DFT results

Within r2SCAN+rVV10, Bi<sub>4</sub>SnPbLi<sub>2</sub>Sb<sub>2</sub> (R3m) is found to have a heat of formation of -0.19 eV/atom.
CdHgGeS<sub>4</sub> (I-4) was studied in r2SCAN+rVV10, where its heat of formation equals -0.46 eV/atom.
CuBe18BSe20 (P-42m) was studied in DFT-HSE06, where its heat of formation equals -0.86 eV/atom.
Within r2SCAN+rVV10, MgAl<sub>3</sub>NO<sub>2</sub>F<sub>12</sub> (R-3m) is found to have a heat of formation of -3.17 eV/atom.
W<sub>2</sub>Ga<sub>16</sub>O<sub>24</sub>Se<sub>3</sub>S (Cm) was studied in HSE06+D3, where its heat of formation equals -1.81 eV/atom.
Within DFT-r2SCAN, ZnIr<sub>2</sub>Os<sub>2</sub>Ti<sub>2</sub>Si (R-3m) is found to have a heat of formation of -0.74 eV/atom.
Within DFT-r2SCAN, MoTi<sub>3</sub>N<sub>4</sub> (P6<sub>3</sub>/mmc) is found to have a heat of formation of -1.53 eV/atom.
BiS<sub>2</sub> (bismuth disulfide) (C2/m) was studied in r2SCAN+rVV10, where its heat of formation equals -0.33 eV/atom.
Within DFT-r2SCAN, Ga<sub>4</sub>ZnTaHfSi (Pmm2) is found to have a heat of formation of -0.30 eV/atom.
Within DFT-r2SCAN, Si<sub>5</sub>As<sub>3</sub>H<sub>3</sub> (P6<sub>3</sub>) is found to have a heat of formation of -0.03 eV/atom.
AlBr (Cmcm) was studied in r2SCAN+D4, where its heat of formation equals -0.58 eV/atom.
Ga<sub>3</sub>InS<sub>4</sub> (Cmce) was studied in r2SCAN+rVV10, where its heat of formation equals -0.74 eV/atom.
Within DFT-r2SCAN, Os<sub>2</sub>Tc<sub>2</sub>C (P6<sub>3</sub>/mmc) is found to have a heat of formation of -0.05 eV/atom.
Al2GeO5 (Pnnm) was studied in DFT-r2SCAN, where its heat of formation equals -2.74 eV/atom.
Within r2SCANh, TiSn7O16 (Immm) is found to have a heat of formation of -2.04 eV/atom.
rutile manganese difluoride (P4<sub>2</sub>/mnm) was studied in DFT-r2SCAN, where its heat of formation equals -2.89 eV/atom. As measured, it has a formation enthalpy of -190 kcal/mol (298 K).
ZrPbTl<sub>3</sub>Se<sub>4</sub>I (P4<sub>1</sub>) was studied in r2SCAN+rVV10, where its heat of formation equals -0.86 eV/atom.
Cu<sub>2</sub>Pd<sub>4</sub>S (P4/mmm) was studied in DFT-r2SCAN, where its heat of formation equals -0.13 eV/atom.
Sc2Nb2InC3 (P63/mmc) was studied in DFT-PBEsol, where its heat of formation equals -0.70 eV/atom.
Within DFT-r2SCAN, Cs<sub>5</sub>SiBiAs<sub>2</sub> (Pnma) is found to have a heat of formation of -0.54 eV/atom.
Within DFT-HSE06, Mg8ZnV6O24 (I-4) is found to have a heat of formation of -2.60 eV/atom.
Ge<sub>4</sub>SbAs<sub>7</sub> (Pmc2<sub>1</sub>) was studied in r2SCAN+rVV10, where its heat of formation equals -0.05 eV/atom.
Within r2SCAN+rVV10, Te2Se4 (P-1) is found to have a heat of formation of 0.02 eV/atom.
WVO<sub>4</sub> (Pc) was studied in r2SCAN+U+rVV10, where its heat of formation equals -2.32 eV/atom.